Simulation summary

## cubic antiperovskite Ca3GeO, substitutional phosphorus on the oxygen site (P_O), 1 in 8
SevenNet-l3i5+D3(BJ) (machine-learned potential) results
substitution energy: 6.16 eV

## ordered W0.8Mo0.2C [P-6m2], substitutional titanium on the tungsten site (Ti_W) (site 1 of 2), 1 in 16
DFT-HSE06 results
substitution energy: 0.38 eV

## Hf2TiPd4As4 [P1], substitutional zirconium on the hafnium site (Zr_Hf) (15-fold site), 1 in 6
MS0 results
remark: doubtful: it includes the strain energy of another functional's geometry
substitution energy: -0.35 eV

## La2Pd4ZnAl3 [C222], Tl substituting for Al (4-fold site), 1 in 9
DFT-r2SCAN results
substitution energy: 0.75 eV

## RuZn4 [I4/m], substitutional aluminum on the zinc site (Al_Zn), 1 in 20
DFT-HSE06 results
substitution energy: -0.68 eV

## MoCr4Pt [F-43m], Fe substituting for Cr, 1 in 16
DFT (LDA) results
remark: doubtful: it includes the strain energy of another functional's geometry
substitution energy: -0.31 eV

## In5GaP2Sb4 [P1], substitutional cadmium on the indium site (Cd_In) (site 3 of 5), 1 in 10
DFT-HSE06 results
substitution energy: 0.76 eV

## HfZrAsP [P-3m1], substitutional titanium on the hafnium site (Ti_Hf), 1 in 8
DFT-r2SCAN results
substitution energy: 0.34 eV

## In4Sn5 [I4/mmm], Pb substituting for Sn (next to 8 In and 4 Sn), 1 in 15
vdW-DF-cx results
remark: doubtful: it includes the strain energy of another functional's geometry
substitution energy: 0.05 eV

## L12 AuCu3 [Pm-3m], Ga substituting for Cu, 1 in 24
DFT-PBEsol results
substitution energy: -0.38 eV

## Pt3B [P222_1], substitutional aluminum on the boron site (Al_B), 1 in 8
vdW-DF2 results
remark: doubtful: it includes the strain energy of another functional's geometry
substitution energy: -0.90 eV

## ordered Hf0.875Zr0.125N [P-1], substitutional oxygen on the nitrogen site (O_N) (site 3 of 4), 1 in 16
DFT-HSE06 results
remark: doubtful: it includes the strain energy of another functional's geometry
substitution energy: -0.89 eV

## Ti2TeSe6, substitutional vanadium on the tellurium site in a sheet, 1 in 5
DFT-r2SCAN results
substitution energy: -2.34 eV

## Mg5Ga2 [C2/c], substitutional aluminum on the gallium site (Al_Ga), 1 in 8
SevenNet-l3i5 (machine-learned potential) results
substitution energy: 0.53 eV

## Zn8Se3Te5 [P3m1], P substituting for Te (site 5 of 5), 1 in 15
PET-OMat-S (machine-learned potential) results
substitution energy: 0.71 eV

## ZrIrPtZn [I-4m2], substitutional hafnium on the zirconium site (Hf_Zr), 1 in 8
DFT-HSE06 results
remark: doubtful: it includes the strain energy of another functional's geometry
substitution energy: -0.17 eV

## GaAlBAs3 [Pm], substitutional selenium on the arsenic site (Se_As) (site 6 of 6), 1 in 24
DFT-r2SCAN results
remark: doubtful: this method may have relaxed the cell to another structure than the given one
substitution energy: 0.95 eV

## La2Au4Ga3Al [C222], substitutional zinc on the gold site (Zn_Au) (site 2 of 3), 1 in 12
vdW-DF-cx results
remark: doubtful: it includes the strain energy of another functional's geometry
substitution energy: 0.19 eV

## ramsdellite TiO2, substitutional selenium on the titanium site (Se_Ti), 1 in 8
DFT-HSE06 results
substitution energy: 8.39 eV

## Nb6PtAg [Pm-3], substitutional copper on the platinum site (Cu_Pt), 1 in 4
DFT-HSE06 results
remark: doubtful: it includes the strain energy of another functional's geometry
substitution energy: 2.53 eV

## Y2Ir3Ga [R-3m], substitutional germanium on the gallium site (Ge_Ga), 1 in 4
DFT-PBEsol results
substitution energy: -0.11 eV

## Cr23C6 [Fm-3m], substitutional nitrogen on the carbon site (N_C), 1 in 6
DFT-PBEsol results
substitution energy: -0.46 eV

## Ti3IrPdIn3 [P-6], substitutional manganese on the titanium site (Mn_Ti), 1 in 9
DFT-PBEsol results
substitution energy: 1.35 eV

## Hf3Se [Cmcm], substitutional tin on the hafnium site (Sn_Hf) (15-fold site), 1 in 18
r2SCAN+SOC results
remark: doubtful: it includes the strain energy of another functional's geometry
substitution energy: 0.97 eV